Formula & Space group & Functional & Result \\
\hline
IrGe(101) slab & Pnma & r²SCAN & surface formation energy 1.8 J m⁻² \\
Y4Te4S & I4/m & r²SCAN & mean atomic volume 30 Å³ per atom \\